Simulation summary

compound, symmetry, system, theory, remark, result
second intermediate minimum on the reaction profile for Si–N scission by OH⁻ in the water-solvated silicon nitride model cluster Si(NH₂)₃-NHSi(OH)₃, -, "3 further explicit waters, etchant at 1 mol/L, associative path; at this point: adduct", B3LYP-D4/C-PCM, -, Si–N(leaving group) distance 1.741 angstrom; interatomic distance between Si and O in the new bond 1.745 angstrom; entering group–reaction centre–leaving group bond angle 96 deg
diamond cubic Si, #227, "Ag_Si, μ_tot(q = +1) = 2 μB, μ_tot(q = 0) = 1 μB", HISS, "the spin is unsure; from an extrapolated curve; such barriers missed their lab check, and real ones can be far lower", "electron capture barrier Eb (classical, CCD, initial charge state q = +1) 2.33 eV; classical hole trapping barrier from configuration-coordinate potential energy curves, defect charge 0 before capture 0.17 eV"
wurtzite GaN, -, "Nᵢ-Nᵢ, charge +2, atom: Ga with 5 N at 1.85 to 2.39 Å and 2 Ga at 2.68 Å, 1.9 Å from the defect", PBEsol ΔSCF on r²SCAN geometries, "such values missed their lab check, which had only other elements", Ga 2p binding energy shift with respect to the pristine bulk 1.29 eV
5-layer stack of WS2 in AbA BcB CbC BcB AbA stacking, -, "stacking sequence read from the bottom up, capital letters denote anions", r²SCAN+rVV10, -, cell parameter a (kept at the isolated-layer value) 3.173 angstrom
"threefold-coordinated Si atom bonded to two Si and one O, close to the HfSiO₄/Si(001) interface", -, "0.7 Å beneath the top (001) surface of Si in contact with HfSiO₄, interface 1", HSE06 hybrid DFT, one site in one model, "M_tot (spin) for charge state +1 0.00 μB; Si–O bond length, the shortest bond of the Si atom, in charge state +1 1.603 angstrom; IAO-based partial atomic charge on Si at total charge +1 0.82 e"
InGaZnO4, P2/m, "Sn on Ga's site next to interstitial F, Ga and Zn ordered in rows, charge 0, atom: Sn with 5 O at 2.01 to 2.14 Å and 1 F at 2.03 Å, part of the defect", HSE06 ΔSCF on r²SCAN geometries, "such values missed their lab check, which had only other elements", Sn 3d core-level shift with respect to Sn_Ga in the +1 charge state -0.59 eV
the transition state of the gas-phase silylation GeCl4 + SiH2Cl2 → GeCl3SiHCl2 + HCl, -, singlet path, ωB97X-D3(BJ), -, distance between the Ge and Cl atoms of the bond being broken 2.53 angstrom; Ge–Cl Mayer BO (bond being broken) 0.53; distance between the H and Si atoms of the bond being broken 1.78 angstrom; H–Si Mayer BO (bond being broken) 0.32; Ge···Si separation in the nascent bond 2.70 angstrom; MBO(Ge···Si) for the bond being formed 0.46
"e + SbHBr₂ → Br + SbHBr+ + 2e (dissociative ionization, gas phase)", -, -, ωB97M-V//ωB97X-D3(BJ), not checked against measurements, thermochemical threshold at 0 K 10.97 eV